Calculated properties

## VCuAl (I4mm), neutral H interstitial, 27-atom cell
LDA results
near-Fermi-level density of states (DOS, window half-width ≈ 0.4 eV): 0.548 states/eV per atom

## ScZrIr2 (P4/mmm, No. 123)
LDA results
near-Fermi-level density of states (DOS, window half-width ≈ 0.4 eV): 0.627 states/eV per atom

## SrRh2Zn2 (I4/mmm), neutral Zn-on-Rh antisite (6-fold site), 30-atom cell
r²SCAN results
near-Fermi-level density of states (DOS, window half-width ≈ 0.4 eV): 0.514 states/eV per atom

## gamma-TiAl (P4/mmm), Ru substituting for Ti, 25% Ru
r²SCAN-L results
near-Fermi-level density of states (DOS, window half-width ≈ 0.4 eV): 0.797 states/eV per atom

## TmPtSb (F-43m, No. 216)
r²SCAN results
near-Fermi-level density of states (DOS, window half-width ≈ 0.4 eV): 1.644 states/eV per atom
DOS spin polarization near E_F: -84.78 %
maximum site-projected spin moment: 1.713 Bohr magnetons

## WMo4N5 (P-6m2, No. 187)
optPBE-vdW results
near-Fermi-level density of states (DOS, window half-width ≈ 0.4 eV): 0.580 states/eV per atom

## Hf2Ti4NbN7 (I4mm)
r²SCAN results
near-Fermi-level density of states (DOS, window half-width ≈ 0.4 eV): 0.401 states/eV per atom

## TbCuAs2 (P4/nmm, No. 129)
PBEsol results
near-Fermi-level density of states (DOS, window half-width ≈ 0.4 eV): 1.754 states/eV per atom
DOS spin polarization near E_F: -85.40 %
maximum site-projected spin moment: 5.910 Bohr magnetons